We ran PBEsol + transition-state theory with r2SCAN vibrations on a vacancy on the tantalum sublattice in Ta2Si (tantalum silicide) [I4/mcm, #140] (remark: the same calculation in r2SCAN missed its lab check on diffusion in compounds) and found that its log10 of the defect's own diffusion coefficient in cm²/s at 300 °C (in the basal plane) is -28.0.
When Pd vacancy in Pd2Al3 [P-3m1] is calculated with r2SCAN + transition-state theory with r2SCAN vibrations (remark: this method missed its lab check on diffusion in compounds), the log10 of the defect's own diffusion coefficient in cm²/s at 300 °C (in the basal plane) is -20.2.